At the GLLB-SC level, cesium thallium trichloride (CsTlCl3) (Fm-3m) shows a harmonic mean of the directional hole effective masses of 0.650 m_e. According to DFT-PBE, GeZrSi2O8 (I-4m2) has a harmonic mean of the directional hole effective masses of 2.090 m_e.